Simulation summary

Q: What does r2SCAN+rVV10 give for PbRuTeO6 in P-31c?
A: The formation enthalpy is -1.23 eV/atom.

Q: What does r2SCAN+U give for V3O4F in Cc?
A: The formation enthalpy is -2.61 eV/atom.

Task: estimate the r2SCAN+rVV10 result for HgGaBiSe in No. 186.
Answer: formation enthalpy -0.16 eV/atom

Q: What does r2SCAN+rVV10 give for ScIn5S4 in No. 10?
A: The formation enthalpy is -0.87 eV/atom.